Simulation summary

transition-state theory on rev-vdW-DF2//r2SCAN+rVV10 run on bare Ru(0001), reaction AlMe3 → C3H8Al* + H* (by C-H scission; AlMe3 = trimethylaluminium), 1.01 nm² cell, gas at 10 Pa (remark: this method missed its lab check on sticking probabilities; a lower path may exist; with estimated vibrations) finished: Arrhenius activation energy of the surface reaction starting from the adsorbed state at 250 °C = 0.44 eV, log10 of the rate constant from the adsorbed state in s⁻¹ at 250 °C = 9.6, lg of the reactive collision probability at the surface at 250 °C = 0.0
RPBE on r2SCAN geometries run on substitutional Re on the Ti site in amorphous Ti42C17N41, average over sites (remark: not checked against measurements; a learned potential made the glass) finished: substitution energy relative to bulk Re and bulk Ti = 3.18 eV
DFT-r2SCAN run on amorphous gallium-zinc oxide (1:1 Ga:Zn), Zn atom (bonded to 4 O; 3.76 Å from the defect) at interstitial H (charge +1; as a hydroxyl; nearest metals Zn at 2.3 Å, Zn at 2.4 Å, Zn at 2.5 Å, Zn at 2.8 Å and Zn at 3.2 Å) (remark: such values missed their lab check; a learned potential made the glass; the sign means little, as η is near 1) finished: C_Q(⁶⁷Zn) = -12.8 MHz, asymmetry parameter of the nuclear quadrupole interaction = 0.97
ωB97M-V/SMD//B3LYP-D4 with no outer waters run on [SnCl(OH)5]²⁻ anion in water, six-coordinate octahedral, total spin 0 finished: Wiberg bond order of the Sn–Cl bond = 0.48, lowest Wiberg index between tin and a hydroxo ligand = 0.51, largest Wiberg index between tin and any coordinated OH⁻ = 0.52
optB88-vdW//r2SCAN+rVV10 run on methylated a-SiO2 (SiOCH model) with 2.8 Si-CH3 and 1.4 OH per nm², reaction O-[C3H9Si]* + Ru(EtCp)2 → O-Ru(EtCp)* + [C3H9Si]EtCp (Ru(EtCp)2 = bis(ethylcyclopentadienyl)ruthenium) at a full inhibitor layer of (diethylamino)trimethylsilane (bound by SiMe3(NEt2) + H* → SiC3H9* + C4H11N; 0.7 per nm²), in-plane cell area 1.45 nm² (remark: not checked against measurements; from a constrained structure, not a true saddle; one patch of a glass that a learned potential made; the slab may have a lower form) finished: TS energy relative to separated reactants = 3.34 eV, activation barrier from the adsorbed state = 4.42 eV
HSE06 on r2SCAN geometries run on amorphous In-Zn oxide (In:Zn = 1:3), Zn atom (bonded to 4 O; 3.21 Å from the defect) at interstitial H (charge -1; as H on metal; nearest metals Zn at 1.6 Å, Zn at 1.9 Å, In at 2.9 Å, Zn at 3.0 Å and Zn at 3.0 Å) (remark: such values missed their lab check; a learned potential made the glass; usually not the lowest form at this charge) finished: C_Q(⁶⁷Zn) = 20.5 MHz
HSE06-D3(BJ)//r2SCAN+rVV10 run on clean (001)-oriented slab of monoclinic HfO2, etch step (*Cl)3(*O)(*OH)HfCl → the surface without it + HfCl4(g) (HfCl4 leaving; once the site has reacted with 4 HCl), 1.06 nm² slab cell (remark: not checked against measurements; a lower path may exist; it's only for a move to another site; the saddle may be that of another motion; the surface is metastable, as it has a lower form) finished: Ea from an intermediate = 0.51 eV, reverse barrier height referenced to the adsorbed products = 1.47 eV, max_(i<j) (Ej − Ei) along the reaction path, including desorption = 2.93 eV
RPBE//rev-vdW-DF2 run on an adlayer of atomic N on N-terminated ε-TaN(10-11), 1.12 nm² cell (remark: not checked against measurements) finished: average formation energy per adsorbed species at 0.9 per square nanometre, relative to N2 in the gas phase = -1.22 eV, average formation energy per adsorbed species at 3.6 per square nanometre, relative to N2 in the gas phase = -1.14 eV, average formation energy per adsorbed species at 4.5 per square nanometre, relative to N2 in the gas phase = -0.75 eV
r2SCAN on HSE06 geometries run on zinc-blende InP in F-43m, vacancy of In, charge -1, spin 1, about C2v symmetry, nucleus: P with 4 In at 2.56 to 2.57 Å, 4.09 Å from the atom with the most spin, mean of 4 alike (remark: a lower, rearranged state exists; the ground state is unsure) finished: integrated spin magnetization in the atom's Voronoi volume = 0.044 electrons
DFT (LDA) run on polar orthorhombic (Pca21) HfO2 with Nd on 6.25% of the cation sites and compensating vacancies on 1.56% of the O sites, stress-free, one quasi-random Hf30Nd2O63 cell (remark: not checked against measurements) finished: cell length a = 5.206 Å, lattice constant b = 5.000 Å, c = 5.035 Å
r2SCAN+rVV10 run on Zn/Ti co-substituted wurtzite AlN with cation-site fractions of 8.33% Zn and 8.33% Ti, (0001) film, εxx = εyy = 0%, single SQS cell (Al40Zn4Ti4N48) (remark: not checked against measurements) finished: static relative permittivity εr normal to c at constant strain = 8.75, static dielectric constant along c at fixed strain = 11.44
LAK on r2SCAN geometries run on amorphous indium gallium zinc oxide with an atomic ratio of In:Ga:Zn = 2:1:1, In atom (bonded to 6 O at 2.11 to 2.30 Å), quenched, defect-free, sample ID 4 (remark: such values missed their lab check, which had only other elements; a learned potential made the glass) finished: C_Q(¹¹⁵In) = 164 MHz
scalar-relativistic MP2 run on isolated neutral P–Sr diatomic system, lowest-energy state found, with respect to the isolated atoms (remark: not checked against measurements) finished: interaction energy at a separation of 1.1 Å = 81.10 eV, interaction energy at a separation of 1.2 Å = 53.59 eV, interaction energy at a separation of 1.3 Å = 35.54 eV, interaction energy at a separation of 1.4 Å = 23.80 eV, interaction energy at a separation of 1.5 Å = 16.15 eV, interaction energy at a separation of 1.6 Å = 11.09 eV
RPBE//rev-vdW-DF2 run on an adlayer of BH on Mo(110), 1.12 nm² cell finished: integral formation energy per adsorbate at 22.3 nm⁻², BH3(g)/H2(g) references = -1.16 eV
transition-state theory on HSE06-D3(BJ)//r2SCAN+rVV10 run on amorphous InGaZnO4 with 6.9 OH per 100 Å² of surface, reaction C3H9OSi* + H* → C3H10OSi at a full inhibitor layer of (dimethylamino)trimethylsilane (bound by SiMe3(NMe2) + H* → SiC3H9* + C2H7N; 3.4 per nm²), in-plane cell area 1.16 nm² (remark: r2SCAN+rVV10 missed its lab check on layers' densities and losses; one patch of a glass that a learned potential made; the slab has a lower form) finished: Arrhenius activation energy for product desorption into the gas phase at 250 °C = 1.38 eV, log10 of the desorption rate constant of the gaseous product in s⁻¹ at 250 °C = 4.7
rev-vdW-DF2 run on Si-terminated PtSi(011) with one Pt atom 1.0 Å below the surface replaced by Sn, off-site relaxation of Sn, indices for a cell with b < a < c (remark: this method missed its lab check on pure metals; reference state: metastable, as a structure with a displaced host atom lies lower) finished: energy of the impurity at this site relative to the same kind of site 4.0 Å deep (negative means more stable here) = -2.70 eV
transition-state theory with Eckart tunneling on r2SCAN-D4//ωB97X-D3(BJ) run on the gas-phase abstraction MoO2I2 + H → MoO2I + HI (remark: not checked against measurements; in ωB97M-V at 300 °C it's limited by collisions, so only an upper bound; part of the path wasn't followed, so the barrier may be higher; a far lower saddle may exist; overstated, as the saddle lies below the reactants) finished: log10(k∞/cm³ molecule⁻¹ s⁻¹) at 100 °C = -8.7, log10(k∞/cm³ molecule⁻¹ s⁻¹) at 200 °C = -8.6, log10(k∞/cm³ molecule⁻¹ s⁻¹) at 300 °C = -8.6, log10(k∞/cm³ molecule⁻¹ s⁻¹) at 400 °C = -8.5
r2SCAN + T-matrix and Boltzmann transport run on alpha-Al2O3 in R-3c, Rh on Al's site, neutral, 1e20 defects/cm³, averaged over directions (remark: this method missed its lab check) finished: lattice thermal conductivity at room temperature with defect scattering from the mass difference only = 31.2 W/(m·K), phonon thermal conductivity at room temperature with defect-induced force-constant changes but no mass difference = 36.9 W/(m·K)
DFT-r2SCAN run on initially bare Cu(111), after adding 9.1 Cl per nm², one impact of a neutral 50 eV Ar atom, incident along the normal, aimed at a point 0.1 Å from the middle of the widest gap between the top atoms, on a line that passes 0.09 Å from Cu 0.5 Å below the top and 1.39 Å from Cu 2.5 Å below the top, slab at 0 K, at the moment of the greatest force on the projectile (remark: not checked against measurements; the pseudopotentials make the closest collision's repulsion too high; one trajectory, not a mean) finished: potential energy referenced to the undisturbed surface and a distant projectile = 32.27 eV
ωB97M-V//ωB97X-D3(BJ) run on gas-phase dissociative electron attachment e⁻ + SnMe2Br2 → SnMe2Br⁻ + Br (remark: not checked against measurements) finished: minimum energy thermochemically required for the reaction at 0 K = 1.03 eV
harmonic transition-state theory on optB88-vdW//rev-vdW-DF2 run on *Al(CH3)Br → *Al(CH3) + *Br over W(110) (remark: the same calculation in rev-vdW-DF2 missed its lab check on barriers) finished: log10 kb (s⁻¹ per site, unit coverages) at 300 °C = 9.2
LDA on r2SCAN+rVV10 geometries run on Ta_Li point defect in R3c LiNbO3, located at the 180° domain wall with wall plane (11-20), Y-wall geometry, charge state +4, defect at (0.25, 0.25, 0.25) in the paraelectric parent's rhombohedral setting, one defect per 82 Å² of wall area (remark: not checked against measurements; a well on the path isn't counted; uncorrected for its images' field, which can attract the wall) finished: easier-direction activation barrier for a domain-wall step across the defect = 1.201 eV, ΔE‡ of the domain-wall step through the defect, harder direction = 1.211 eV, Ea for domain-wall motion past the defect (overall, easy direction) = 1.248 eV, Ea for domain-wall motion past the defect (overall, hard direction) = 1.311 eV
rev-vdW-DF2 run on Zr-substitutional S in freestanding ML 1T-ZrS2 (remark: one charge is never the lowest in HSE06 (negative U); such values missed their lab check) finished: (0/1-) level relative to the valence band maximum = 1.35 eV, (0/1-) level's depth below the conduction band minimum = -0.21 eV, absolute (0/-1) transition level (vacuum level = 0) = -5.24 eV, (1-/2-) level relative to the valence band maximum = 1.21 eV, (1-/2-) level's depth below the conduction band minimum = -0.07 eV, absolute (-1/-2) transition level (vacuum level = 0) = -5.39 eV
transition-state theory on HSE06-D3(BJ)//r2SCAN+rVV10 run on amorphous Si3N4 with 4.3 NH2 and 4.3 NH per nm², reaction [C5H7O2]* + HfCl4 → Cl* + [C5H7O2]HfCl3 at a full inhibitor layer of acetylacetone (enol) (bound by Hacac + NH2* → C5H7O2* + NH3; 3.4 per nm²), 1.16 nm² cell, gas at 10 Pa (remark: not checked against measurements; its edge-sharing tetrahedra may be unusually reactive; one patch of a glass that a learned potential made; the slab has a lower form; with estimated vibrations) finished: log10 of the rate constant from the adsorbed state in s⁻¹ at 250 °C = -19.3